Crystal  Case  Theory  Ge 4p contribution to the orbital occupied by the extra electron in the fragmented anion [%]  Cl 3p contribution to the orbital occupied by the extra electron in the fragmented anion [%]  r_rms of the excess-electron orbital (fragmented anion) [Å]
gaseous GeCl2(PH3)  name: dichloro(phosphine)germanium  ωB97M-V//ωB97X-D3(BJ)  80  11  2.0